Calculated properties

* delafossite AgGaO2 (R-3m), +1.6% uniaxial deformation along [0001]: LAK average electron effective mass 0.32 m₀
* Ni4Cu3 (I4/mmm), (001)-plane biaxial strain: +1.5%: DFT-r2SCAN lattice constant a 2.519 angstrom, lattice constant c 24.24 angstrom, theoretical density 9.183 g cm⁻³, avg. NN distance r_NN 2.457 angstrom, smallest first-neighbour distance of copper 2.505 angstrom, maximum first-shell Cu–neighbour separation r_max 2.527 angstrom
* V5RhSi2 (P-4m2): PET-OMat-S (machine-learned potential) formation enthalpy -0.53 eV per atom
* In2BiAs (P-4m2), lattice fixed to that of In2BiSb: DFT (LDA) modulus of rigidity (Hill average) 18.41 GPa, Hill Young's modulus E_H 45.69 GPa, elastic stiffness coefficient c11 56.31 GPa, elastic stiffness coefficient c12 11.61 GPa, elastic stiffness coefficient c13 20.36 GPa, elastic stiffness coefficient c33 47.16 GPa